First-principles data

1. clean Cu(100), surface Cu atom (bonded to 8 Cu, and to Br of the adsorbate; level with the adsorbate-free surface's top heavy atom; one of 4 alike) beside reacted HBr (split into Br (on Cu) and H (on Cu)), at a coverage of 0.99/nm²: r2SCAN ΔSCF on r2SCAN+rVV10 geometries (remark: other products may be lower) Cu 2p3/2 core-level binding energy relative to EF (calibrated against one experimental peak) 932.54 eV, copper 2p3/2 core-electron binding energy shift (ΔCEBE) from the same level in the substrate -0.26 eV, initial-state part of BE(Cu 2p3/2) − BE(substrate Cu 2p3/2) -0.56 eV, screening component of the substrate-referenced copper 2p3/2 binding-energy shift 0.30 eV
2. ferroelectric LiTaO3 in R3c, Ca on Li's site: DFT-r2SCAN number of unpaired electrons in the +1 charge state 0.0, number of unpaired electrons in the 0 charge state 1